Calculated properties

[r²SCAN+rVV10] vacancy-compensated Y-doped Pca2₁ HfO2, Y on 6.25% of cation sites and vacancies on 1.56% of O sites, (111) film, -2% biaxial strain, one Hf30Y2O63 SQS (remark: not checked against measurements): calculated band gap (counting any defect levels) = 3.77 eV
[DD-PBE0 on r²SCAN+rVV10 geometries] perovskite-phase SrTiO3 with In occupying 1 of the Ti sites and F occupying 1 of the O sites in 4 formula units, most stable of the configurations tested, unstressed, P1 space group (remark: not checked against measurements): calculated band gap = 3.91 eV
[LDA] Ce-doped monoclinic ZrO2 (P21/c) with 6.25% of cation sites substituted, ε_xx = ε_yy = -3% referred to the polar phase's (111) plane, this phase's own lowest-energy orientation, one SQS realization, Zr30Ce2O64 (remark: not checked against measurements): calculated band gap (counting any defect levels) = 2.28 eV
[HSE06 on r²SCAN+rVV10 geometries] tetragonal (P42/nmc) Hf0.5Zr0.5O2 with Ca on 6.25% of the cation sites and compensating vacancies on 3.12% of the O sites, clamped to the polar phase's (001) plane at -2% biaxial strain, in its own lowest orientation, one quasi-random Hf15Zr15Ca2O62 cell (remark: not checked against measurements; the tetragonal cell is distorted, and is tetragonal only on average): calculated band gap (counting any defect levels) = 5.52 eV
[r²SCAN+rVV10] perovskite-structured SrZrO3, (111)-oriented film under -2% biaxial strain, space group P21/c (remark: not checked against measurements): calculated band gap = 4.34 eV
[HSE06 on r²SCAN+rVV10 geometries] Hf0.5Zr0.5O2 (Pca2₁) doped with Si at 6.25% of the cation sublattice, (111) film, 0% biaxial strain, one Hf15Zr15Si2O64 SQS, lowest-barrier unconstrained switching path found, 32 f.u.: calculated band gap (at the transition state) = 5.73 eV
[r²SCAN+rVV10] P42/nmc-phase HfO2 whose cation sites are 6.25% In and whose O sites are 1.56% vacant, the vacancies compensating the dopant, ε_xx = ε_yy = 0% referred to the polar phase's (001) plane, this phase's own lowest-energy orientation, one SQS realization, Hf30In2O63 (remark: not checked against measurements; the tetragonal cell is distorted, and is tetragonal only on average): calculated band gap (counting any defect levels) = 4.07 eV
[r²SCAN+rVV10] Mg-Zr co-doped wurtzite GaN with 8.33% Mg and 8.33% Zr on the cation sites, (0001) film, +2% biaxial strain, one Ga40Mg4Zr4N48 SQS (remark: the same calculation in HSE06 missed its lab check): calculated band gap (counting any defect levels) = 2.07 eV
[r2SCAN] vacancy-compensated Sr-doped Pca2₁ ZrO2, Sr on 3.12% of cation sites and vacancies on 1.56% of O sites, (111) film, 0% biaxial strain, one Zr31SrO63 SQS (remark: not checked against measurements): calculated band gap (counting any defect levels) = 4.00 eV
[LDA] layer-doped antipolar Pbca HfO2 (25% Zr on a cation basis, filling in turn neighboring cation planes whose normal is the polar phase's b axis), no external stress, supercell composition Hf24Zr8O64: calculated band gap (counting any defect levels) = 4.13 eV
[r²SCAN+rVV10] Na-Ga co-doped wurtzite ZnO with 8.33% Na and 8.33% Ga on the cation sites, cell and ions relaxed to zero stress, single Zn40Na4Ga4O48 SQS cell (remark: the same calculation in HSE06 missed its lab check): calculated band gap (counting any defect levels) = 1.01 eV
[HSE06] wurtzite AlN with Li on 4.17% of the cation sites and Si on 8.33% of the cation sites, stress-free, one quasi-random Al42Si4Li2N48 cell (remark: this method missed its lab check): calculated band gap (counting any defect levels) = 4.68 eV
[PBEsol] rock salt GaN with Sc on 50% of the cation sites, stress-free, one quasi-random Ga24Sc24N48 cell (remark: the same calculation in HSE06 missed its lab check): calculated band gap (counting any defect levels) = 1.29 eV
[PBEsol] tetragonal (P42/nmc) ZrO2 with Ba on 3.12% of the cation sites and compensating vacancies on 1.56% of the O sites, clamped to the polar phase's (111) plane at 0% biaxial strain, in its own lowest orientation, one quasi-random Zr31BaO63 cell (remark: not checked against measurements): calculated band gap (counting any defect levels) = 3.86 eV
[PBEsol] HfO2, tetragonal, S.G. P42/nmc, cation sites 6.25% Sc and 6.25% Nb, cell and ions relaxed to zero stress, single Hf28Sc2Nb2O64 SQS cell (remark: not checked against measurements; the tetragonal cell is distorted, and is tetragonal only on average): calculated band gap (counting any defect levels) = 3.32 eV
[r²SCAN+rVV10] Ge-doped polar orthorhombic (Pca2_1) Hf0.5Zr0.5O2 with Ge on 6.25% of the cation sites and uncompensated vacancies on 3.12% of the O sites, cell and ions relaxed to zero stress, single Hf15Zr15Ge2O62 SQS cell (remark: not checked against measurements): calculated band gap (counting any defect levels) = 2.94 eV